First-principles data

| Compound | Space group | Case | Theory | Remark | Result |
|---|---|---|---|---|---|
| dissociative electron attachment to gas-phase CF₃OCHF₂ yielding F⁻ and CF₃OCHF | - | parent molecule: difluoromethyl trifluoromethyl ether | PBE0-D3(BJ)//ωB97X-D3(BJ) | not checked against measurements | E_th (thermochemical, 0 K) 1.91 eV |
| Si₃₂C₁₆O₄₈H₃₂ supercell representing OSG (SiCOH) with one CH₂ bridge per three oxygen bridges | - | one HF molecule, at one cell's lowest site, centred 2.38 Å from the nearest atom of the undisturbed glass, closest contact H to O 1.61 Å, at rest | r2SCAN+rVV10 | the glass is a bond-switching model | highest harmonic frequency of the guest (host atoms fixed) 3310 cm-1; ω_harm of the guest (2nd highest mode, fixed host) 860 cm-1; harmonic wavenumber ν̃ of the 3rd highest guest mode in a rigid glass matrix 770 cm-1; harmonic wavenumber ν̃ of the 4th highest guest mode in a rigid glass matrix 230 cm-1; harmonic wavenumber ν̃ of the 5th highest guest mode in a rigid glass matrix 120 cm-1; harmonic wavenumber ν̃ of the 6th highest guest mode in a rigid glass matrix 80 cm-1 |
| organosilica glass (SiCOH) with Si:CH3 = 3:1 (model composition Si₃₀C₁₀O₅₅H₃₀) | - | one CO2 molecule, at one cell's bottleneck, in a ring of 11 Si and 11 O atoms, centred 2.1 Å from the nearest atom of the undisturbed glass, closest contact O to H 2.34 Å, at the transition state | r2SCAN+rVV10 | the glass is a bond-switching model | sum of the net Bader charges of the molecule's atoms -0.03 e; longest intramolecular bond length 1.170 Å; largest shift in position of a host atom 0.58 Å; glass strain energy 0.31 eV |
| monoclinic HfZrO₄ (HZO) | P2₁ | Ga_{Hf} center, an ordered alloy | r2SCAN with HSE06 band edges | a further charge may be stable; this method missed its lab check | most positive stable charge 1 e; lowest thermodynamically stable charge state -1 e |